| Compound | System | Method | Remark | Hydrogen/deuterium rate ratio of the forward reaction at 125 °C | Hydrogen/deuterium rate ratio of the forward reaction at 400 °C |
|---|---|---|---|---|---|
| silicon dangling bond with two Si neighbors and one O neighbor, near the interface between Si(001) and HfSiO4 | 0.7 Å into the Si from interface 1, the upper (001) face of Si against HfSiO4, total charge 0, reaction: Si-H + H′2 → Si-H′ + HH′ | r²SCAN + harmonic transition-state theory | one path at one site in one model; only H's modes are counted; no tunnelling; the same calculation in HSE06 missed its lab check | 2.2 | 2.1 |
| O vacancy near the interface of SiO2 on Si-strained Si0.75Ge0.25(001) | 5.7 Å into the amorphous SiO2 from interface 1, total charge 0, reaction: Si-Si + HCl → Si-Cl + H-Si | r²SCAN + harmonic transition-state theory | one path at one site in one model; an end point may not be fully relaxed; may include a change elsewhere in the stack; more than one step, with one saddle converged; the reactants have a lower arrangement; only H's modes are counted; no tunnelling; not checked against measurements | 2.4 | 1.9 |